[r2SCAN, against HSE06's band edges] Sr₂BiF [P2₁/c], Hᵢ: donor ionization energy ΔED from the conduction band edge = 0.74 eV, acceptor ionisation energy (EA − EV) = 0.53 eV, ionisation energy of the defect's deepest level with respect to the closer band edge = 0.53 eV